Computed values

When HfZr3O8 in P1 is calculated with revPBE0 (remark: doubtful: it includes the strain energy of another functional's geometry), the energy of mixing from HfO2 and ZrO2 in the Pca21 structure is 0.366 meV/atom.